monoclinic HfO2(-111), bare, reaction AlMe2Cl → AlMeCl* + Me* (dissociative adsorption), cell area 1.31 nm² by r2SCAN+rVV10 (remark: other bonds change too; charges from the smooth valence density) => net Bader charge of the reacting Hf at the TS 2.61 e, net Bader charge of the reacting O at the TS -1.43 e, net Bader charge of the reacting Al at the TS 2.38 e, net Bader charge of the reacting C at the TS -0.55 e
beta-Si3N4 [P63/m], S dopant on a N site (S_N), N 2c site on the threefold axis, -1 charge state, free-carrier scattering neglected, directionally averaged by PBEsol (partly with r2SCAN force constants) + T-matrix and Boltzmann transport (remark: the same calculation in r2SCAN missed its lab check on dopants that give free carriers; the defect's scattering is probably a little low; this method makes the pure crystal's conductivity far too high) => lattice contribution to the thermal conductivity at 300 K with 1 × 10¹⁷ defects per cm³ 163 W m-1 K-1, lattice thermal conductivity (LTC) with 1 × 10^18 defects/cm^3 at T = 300 K 160 W m-1 K-1, lattice thermal conductivity at 300 K for a defect concentration of 1 × 10¹⁹ cm⁻³ 141 W m-1 K-1, lattice contribution to the thermal conductivity at 300 K with 1 × 10²⁰ defects per cm³ 83.3 W m-1 K-1, lattice thermal conductivity κ_L (300 K, 1e21 defects/cm³) 33.8 W m-1 K-1